DFT results

Calculations on trigonal Sc2Hf3N4 (P-3m1, #164) with r²SCAN yield a real permittivity ε′ at 633 nm of -1.3 and an imaginary part of the dielectric constant at a wavelength of 633 nm of 7.8. With r²SCAN, we obtain for tetragonal SrYB12 (P4/mmm, #123) a real permittivity ε′ at 633 nm of 4.2 and an imaginary part of the dielectric constant at a wavelength of 633 nm of 1.1. With r²SCAN, we obtain for tetragonal WFeRhPt (I-4m2, #119) a real permittivity ε′ at 633 nm of 9.6 and an imaginary part of the dielectric constant at a wavelength of 633 nm of 34. With r²SCAN, we obtain for BaIn4Ga2 (Cmmm) a real permittivity ε′ at 633 nm of -18 and an imaginary part of the dielectric constant at a wavelength of 633 nm of 26. Calculations on tetragonal Y2ZrInO (P4/mmm, #123) with r²SCAN yield a real permittivity ε′ at 633 nm of -1.7 and an imaginary part of the dielectric constant at a wavelength of 633 nm of 23. With r²SCAN, we obtain for trigonal BaSrMg2In2 (P-3m1, #164) a real permittivity ε′ at 633 nm of -4.2 and an imaginary part of the dielectric constant at a wavelength of 633 nm of 15. With r²SCAN, we obtain for tetragonal SrMg2PtGe (I4mm, #107) a real permittivity ε′ at 633 nm of -0.83 and an imaginary part of the dielectric constant at a wavelength of 633 nm of 17. Calculations on orthorhombic La2PtSn (Amm2, #38) with r²SCAN yield a real permittivity ε′ at 633 nm of -2.2 and an imaginary part of the dielectric constant at a wavelength of 633 nm of 18. With r²SCAN, we obtain for orthorhombic YPt2Ge (Pnma, #62) a real permittivity ε′ at 633 nm of 6.0 and an imaginary part of the dielectric constant at a wavelength of 633 nm of 23. With r²SCAN, we obtain for rhombohedral Zr3TaC2N2 (R-3m, #166) a real permittivity ε′ at 633 nm of -7.1 and an imaginary part of the dielectric constant at a wavelength of 633 nm of 2.9. With r²SCAN, we obtain for orthorhombic Ca8Cu3In4N5 (Immm, #71) a real permittivity ε′ at 633 nm of 7.6 and an imaginary part of the dielectric constant at a wavelength of 633 nm of 15. Calculations on cubic TaV2Ru (F-43m, #216) with r²SCAN yield a real permittivity ε′ at 633 nm of -7.9 and an imaginary part of the dielectric constant at a wavelength of 633 nm of 36. Calculations on orthorhombic CuIn2 (Fddd, #70) with r²SCAN yield a real permittivity ε′ at 633 nm of -34 and an imaginary part of the dielectric constant at a wavelength of 633 nm of 28. With r²SCAN, we obtain for tetragonal Rh2FeSi (P4/mmm, #123) a real permittivity ε′ at 633 nm of 0.48 and an imaginary part of the dielectric constant at a wavelength of 633 nm of 19. With r²SCAN, we obtain for NiGa5 (I4/mcm) a real permittivity ε′ at 633 nm of -14 and an imaginary part of the dielectric constant at a wavelength of 633 nm of 54. Calculations on LaPd3S4 (Pm-3n) with r²SCAN yield a real permittivity ε′ at 633 nm of 7.5 and an imaginary part of the dielectric constant at a wavelength of 633 nm of 13.